| Formula | Space group | Method | Directionally averaged hole effective mass (harmonic mean) [mₑ] |
|---|---|---|---|
| monoclinic Mg3Zn3S4Se2 | Cm | DFT (PBEsol) | 0.590 |